Calculated properties

With LDA, we obtain for MgZnGe2O4 (space group Pm, No. 6) (remark: doubtful: it includes the strain energy of another functional's geometry) an energy of mixing from MgGeO2 and ZnGeO2 in the Pm structure of 13.67 meV/atom.